Simulation summary

Crystal & Space group & System & Functional & Remark & Result \\
\hline
Ga1 Ru2 Sc4 Sn1 & R-3m & Al substituting for Ga (Al_Ga), substituted fraction x = 1/4 & DFT-PBEsol & - & DOS near E_F (about ±0.4 eV) 0.509 states/eV per atom \\
Al3 Au1 Pt2 Zr3 & P-62m & (10-10)-oriented surface, 11.8-Å-thick slab & DFT (r2SCAN) & - & mean nearest-neighbor separation 2.646 Å; film thickness t from the outermost nuclear positions 10.45 Å; closest atom–atom distance 2.515 Å \\
LaRhSn2 & Cmcm & (100) surface, 6.8 Å film & HSE12s & - & DOS near E_F (about ±0.2 eV) 0.760 states/eV per atom \\
As2 Ba1 O8 Ti1 & P-3 & neutral Ti antisite on the As site (Ti_As), simulation box of 36 atoms & DFT-PBEsol & doubtful: the cell isn't fully relaxed & net spin magnetic moment per cell 1 μ_B; maximum site-projected spin moment 0.138 μ_B \\
Cu3 Ni2 Pt1 & Cm & (010)-oriented surface, 7.8-Å-thick slab & vdW-DF-C09 & - & DOS near E_F (about ±0.2 eV) 1.087 states/eV per atom; spin polarization near E_F -46.89 %; maximum site-projected spin moment 0.580 μ_B \\
Hf1 Pd1 Ta1 Ti1 & P4mm & - & hybrid DFT (HSE06) & - & DOS near E_F (about ±0.2 eV) 0.676 states/eV per atom; avg. Fermi velocity v_F 5.107 10⁵ m/s \\
Ba1 Co2 N2 & - & thin (101)-oriented layer, ~8 Å thick, indexed on the ordered crystal's axes, outermost Co replaced by Cu & DFT (r2SCAN) & doubtful & ionization potential (IP) 3.14 eV \\
PtNiCuAl3 & P3m1 & neutral Pt vacancy, 36-atom cell & DFT (LDA) & - & DOS near E_F (about ±0.4 eV) 0.272 states/eV per atom \\
Ca3 N8 Ta3 W1 & R-3m & C substituting for N (C_N) (6-fold site), substituted fraction x = 1/16 & DFT (r2SCAN) & - & substitutional energy 2.06 eV \\
Hf1 S6 Sn1 Ti1 & R3 & - & PET-OMat-S+D3(BJ) (machine-learned potential) & - & B_0 43 GPa \\
Al2 Ta1 & Pnma & Ti substituting for Ta (Ti_Ta), substituted fraction x = 1/8 & hybrid DFT (HSE06) & - & substitutional energy -0.49 eV \\
B2 Pt5 & C2/c & (110)-oriented surface, 9.0-Å-thick slab & DFT (LDA) & doubtful: it includes the strain energy of another functional's geometry & surface energy per unit area 2.24 J/m2 \\
Ag2 Ba1 Sr1 Zn2 & P-3m1 & neutral vacant Sr site (Va_Sr), 24 atoms per supercell, pure elements as reference & optB88-vdW & doubtful: it includes the strain energy of another functional's geometry & E_form 2.45 eV \\
Mg2HfO4 & C2/m & (100) surface, 21.1 Å film & hybrid DFT (HSE06) & - & ionization potential (IP) 7.34 eV \\
Cd1 Mg2 S4 Zn1 & P3m1 & Hg substituting for Cd (Hg_Cd) (site 2 of 2), substituted fraction x = 1/6 & DSH & - & calculated width of the largest electronic gap close to E_F 3.414 eV; calculated E_LUMO − E_HOMO 3.414 eV \\
Ge2 Sn1 & C2/m & (100)-oriented surface, 18.9 Å layer with hydrogen surface passivation & PBEsol+D3(BJ) & - & DOS near E_F (about ±0.2 eV) 0.018 states/eV per atom \\